Computed values

SnCuTi2 (P4/mmm, #123) was studied in PET-OMat-S (machine-learned potential) (remark: without LO-TO splitting), where its highest zone-center phonon equals 286 cm-1. A15 AuV3 (+1.2% equibiaxial strain in (001)) was studied in DFT (r2SCAN) (remark: without LO-TO splitting), where its highest zone-center phonon equals 245 cm-1.